Computed values

compound	space group	system	theory	class margin from G₀W₀ quasiparticle energies [eV]	E_inv (G0W0, negative for inverted bands) [eV]
CaPb3Te4	R-3m	start: HSE06	G₀W₀@HSE06 with spin-orbit coupling	0.69	0.69
half-Heusler ThRhSb	-	start: r²SCAN	G0W0's levels and their symmetry (from r2SCAN, with HSE06's spin-orbit coupling)	1.50	1.50